Calculated properties

With HSE, we obtain for Ta_i in α-alumina (No. 167) (charge -1, spin 1, about C1 symmetry, nucleus: Al with 3 O at 1.78 to 1.90 Å, 2.61 Å from the atom with the most spin) (remark: this charge is never the stable one; the ground state is unsure; the isotropic part lacks core polarization) an a_iso(²⁷Al) of 45.8 MHz and a ²⁷Al anisotropic hyperfine constant b (A∥ = a + 2b) of 6.48 MHz.
With r2SCAN on HSE06 geometries, we obtain for Sn_Al in AlN (aluminum nitride) (charge 0, spin 1/2, about Cs symmetry, nucleus: Al with 4 N at 1.89 to 1.90 Å, 5.22 Å from the atom with the most spin) (remark: this charge is never the stable one; rough, as it's sensitive to the k-mesh; the isotropic part lacks core polarization) an a_iso(²⁷Al) of 10.5 MHz and a ²⁷Al anisotropic hyperfine constant b (A∥ = a + 2b) of 0.33 MHz.